Calculated properties

compound & space group & system & functional & result \\
\hline
C$_{12}$H$_{28}$N$_{12}$O$_{2}$ & P$\bar{1}$ & - & r2SCAN+rVV10 & formation energy -0.09 eV per atom \\
MgIr$_{4}$Ga$_{3}$ & R$\bar{3}$m & - & r²SCAN & L* 74; a* 1; yellowness (b*) 1; C* value in CIELAB color space 2 \\
La$_{3}$Tl & Pm$\bar{3}$m & - & r²SCAN & unscreened plasma frequency 3.34 eV; √⟨v_F²⟩ 3.64 ×10⁵ m/s; figure of merit ρ$_{0λ}$ 17.1 ×10⁻¹⁶ Ω m²; degree of transport spin polarisation 10 % \\
Cu$_{4}$Zn$_{5}$Ga & C2/m & - & r²SCAN & Re ε$_{r}$ at 633 nm wavelength -20; imaginary part of the relative permittivity at 633 nm 17 \\
Na$_{3}$AgU$_{2}$Te$_{6}$ & C2/m & - & r2SCAN+rVV10 & conduction-band effective mass along a 1.4 m₀; m$_{e}$*[010] 2.7 m₀; effective mass of electrons along the ab-plane normal 34 m₀ \\
Y$_{2}$PdAu & P4/mmm & - & r²SCAN & average QTAIM atomic volume of Y 15.6 Å^3; average QTAIM atomic volume of Pd 27.9 Å^3; average QTAIM atomic volume of Au 29.9 Å^3 \\
Sc$_{2}$Ga$_{2}$Te & R$\bar{3}$m & - & r²SCAN & shear elastic modulus 51.3 GPa; Young's modulus 126 GPa; Poisson's coefficient ν 0.22; mass per unit volume 5.55 g/cc; K 74.6 GPa; universal elastic anisotropy index 0.53 \\
V$_{3}$Se$_{4}$ & C2/m & - & r²SCAN & net spin moment 0.00 μ_B/atom \\
Sc$_{3}$Sb$_{2}$Te & P6$_{3}$/mmc & 121Sb Mössbauer effect & r2SCAN+rVV10 & Sb IS vs. InSb 1.47 mm/s; Sb quadrupole interaction eQV_zz -1.12 mm/s; V$_{zz}$ at the Sb nucleus 2.55 ×10²¹ V/m²; η$_{Q}$(Sb) 0.00 \\
CsBaUCl6 & P-31c & - & r2SCAN+U & magnetization 0.094 T \\
Sc$_{2}$Ag & I4/mmm & - & r²SCAN & electronic density of states at the Fermi level N(E$_{F}$) 0.82 per eV per atom \\
SrAl$_{2}$TeO$_{6}$ & C2/c & - & r²SCAN & electron density-of-states effective mass 3.8 m₀; effective density of states in the conduction band at 300 K 1.8e+20 cm^-3; energy separation to the next conduction band 0.12 eV; hole effective mass 5.7 m₀; hole DOS effective mass 12 m₀; N$_{V}$ (300 K) 1.1e+21 cm^-3 \\
Zr12In3Ga & P4/mmm & - & r²SCAN & V$_{zz}$ at the Ga nucleus -0.74 ×10²¹ V/m²; η$_{Q}$(Ga) 0.00; Ga NQCC (absolute value) 3.04 MHz; highest-frequency Ga NQR line 1.52 MHz \\
Sn2P5O15 & Pc & - & r2SCAN shifted to the HSE06 gap & theoretical absorption threshold measured from the band-gap energy 0.00 eV; threshold energy for direct absorption of 10 per micrometer 5.61 eV; 589 nm absorption coefficient due to k-conserving transitions 0.00 per μm; ideal solar cell efficiency for a 0.5 μm thick absorber with direct absorption only 12.8 % \\
Li$_{3}$AgCl$_{4}$ & Pmn2$_{1}$ & - & r²SCAN & average QTAIM atomic volume of Li 3.6 Å^3; average QTAIM atomic volume of Ag 23.8 Å^3; average QTAIM atomic volume of Cl 34.9 Å^3 \\
CrTiVO$_{6}$ & P4$_{2}$nm & - & r2SCAN+U & V$_{zz}$ at the Cr nucleus 1.95 ×10²¹ V/m²; η$_{Q}$(Cr) 0.37; Cr NQCC (absolute value) 7.06 MHz; highest-frequency Cr NQR line 3.61 MHz; V$_{zz}$ at the Ti nucleus -0.58 ×10²¹ V/m²; η$_{Q}$(Ti) 0.75 \\
Cs$_{2}$Th(BO$_{3}$)$_{2}$ & R$\bar{3}$m & - & r2SCAN + SOC & r²SCAN bandgap including SOC 4.80 eV \\
monoclinic UBa₂Cs₃Te₆ & C2/m & - & r2SCAN+rVV10 shifted to the HSE06 gap & refractive index n$_{b}$ at 589 nm 2.49; n (λ = 589 nm, E at 29° to c) 2.50; index of refraction at 11° to the a-axis for a wavelength of 589 nm 2.78 \\
Ba$_{2}$Rh$_{3}$ & P$\bar{3}$m1 & - & r2SCAN+rVV10 & formation energy -0.12 eV per atom \\
Pb2Mn2O5 & Pnma & - & r2SCAN+U & energy above the hull (EAH) 50 meV per atom; mass per unit volume 8.33 g/cc; formation energy with SOC -1.599 eV per atom \\
Lu2CoGe2 & C2/m & - & r²SCAN & formation energy -0.73 eV per atom \\
Li$_{2}$MgI$_{2}$Br$_{2}$ & Cmmm & - & r2SCAN+rVV10 & NN Mg–Br separation 2.70 Å; NN Li–Br separation 2.84 Å; NN Mg–I separation 2.88 Å \\
V$_{4}$Mn$_{2}$Al$_{3}$C$_{3}$ & C2/c & - & r²SCAN & local magnetic moment on Mn 2.60 μB \\
Sc$_{3}$P$_{2}$S & P$\bar{3}$m1 & - & r²SCAN & σ$_{abs}$/V for a small spherical nanoparticle in water at λ = 400–700 nm 11 μm²/μm³; σ$_{abs}$/V for a small spherical nanoparticle in water at λ = 700–1350 nm 15 μm²/μm³ \\
EuNi$_{2}$Si$_{2}$N & I4/mmm & - & r²SCAN & average QTAIM atomic volume of Eu 17.6 Å^3; average QTAIM atomic volume of Ni 14.4 Å^3; average QTAIM atomic volume of Si 11.6 Å^3; average QTAIM atomic volume of N 14.7 Å^3 \\
BaNiUS$_{4}$ & P$\bar{1}$ & - & r²SCAN & formation energy -1.60 eV per atom \\
Li$_{2}$Th(AsO$_{4}$)$_{2}$ & P2$_{1}$/c & - & r²SCAN & VB1–VB2 splitting 0.00 eV \\
Hf2AgGa3 & Cm & - & r²SCAN & average interband dielectric loss factor ε″ over the 800–2500 nm band 35 \\
SrCuGa & P2$_{1}$3 & - & r²SCAN & dip position in the reflection spectrum 610 nm; reflectivity at the dip 58 % \\
Y5CoBi2 & Pnma & - & r2SCAN+rVV10 & NN Y–Co separation 2.66 Å; NN Y–Bi separation 3.17 Å \\
YbCdTiSbO$_{7}$ & Imma & - & r²SCAN & theoretical smallest direct band-gap energy E$_{g}$,dir 0.80 eV; theoretical electronic band gap E$_{g}$ with SOC included 0.65 eV \\
Y2Co2Ag & P4/mbm & - & r²SCAN & free-carrier plasma energy without interband screening 3.09 eV; minimum unscreened plasma energy over polarizations 2.99 eV; energy of the lowest-lying plasmon 12.51 eV; Q$_{LSP}$ (−ε′/ε″) at 633 nm 0.18; solar absorptivity of the opaque material 41 %; T$_{vis}$ of a 10 nm film 27 % \\